Formula & Symmetry & Theory & Remark & Formation energy per atom [eV/atom] \\
\hline
NiCu2Ag2 & No. 8 & SCAN & doubtful: it includes the strain energy of another functional's geometry & 0.18 \\
Ga3BP4 & No. 38 & HSE & - & -0.33 \\